Calculated properties

With HSE06-D3(BJ)//r²SCAN+rVV10, we obtain for the reaction Zr(HCOO)2* + 2 F* → Zr vacancy + ZrF2(HCOO)2(g) at a top Zr atom (originally bonded to 6 F) on β-ZrF4(-111) (1.80 nm² cell) (remark: not checked against measurements) an etch product desorption energy of 2.64 eV.
Calculations on the reaction Al(C2H5)2* + F* → Al vacancy + AlF(C2H5)2(g) at a top Al atom (originally bonded to 2 O and 2 F) on amorphous Al2O3 surface with an F coverage of 7.2 nm⁻² (1.11 nm^2 surface supercell) with r²SCAN+rVV10 (remark: not checked against measurements; a state may be metastable; one patch of a glass that a learned potential made; the surface is metastable, as it has a lower form) yield an etch product desorption energy of 2.87 eV.
With ωB97M-V//r²SCAN+rVV10, we obtain for the reaction Al(acac)2* + F* → AlF(acac)2(g) at the added Al atom (originally bonded to 5 F) on α-AlF3(01-12) with one added AlF3 unit (1.92 nm² cell) (remark: not checked against measurements; a state may be metastable) an etch product desorption energy of 3.71 eV.
Calculations on the reaction Hf(NMe2)* + 3 F* → Hf vacancy + HfF3(NMe2)(g) at a top Hf atom (originally bonded to 6 F) on HfF4(100) (1.52 nm² cell) with RPBE//r²SCAN+rVV10 (remark: not checked against measurements) yield an etch product desorption energy of 0.80 eV.
With ωB97M-V//r²SCAN+rVV10, we obtain for the reaction HfI3* + Cl* → Hf vacancy + HfClI3(g) at a top Hf atom (originally bonded to 4 O and 3 Cl) on chlorinated m-HfO2(-111) with 9.2 Cl/nm² (1.31 nm^2 surface supercell) (remark: not checked against measurements; includes the strain of a crowded layer; may include a rearrangement of the surface) an etch product desorption energy of 1.71 eV.
Calculations on the reaction Ga(N2H4)2* + 3 F* → Ga vacancy + GaF3(N2H4)2(g) at a top Ga atom (originally bonded to 3 F and 2 O) on F-terminated β-Ga2O3(010) (11.6 F/nm²) (1.37 nm^2 surface supercell) with rev-vdW-DF2//r²SCAN+rVV10 (remark: not checked against measurements; a state may be metastable; the surface is metastable, as it has a lower form) yield an etch product desorption energy of 4.58 eV.